Calculated properties

| crystal | space group | functional | remark | electronic DOS in a window of about ±0.2 eV centered on the Fermi energy [states/eV per atom] |
|---|---|---|---|---|
| Ag6ZnGa | P-6m2 | EV93 | doubtful: the k-mesh, or the interpolation on it, may be too coarse | 0.292 |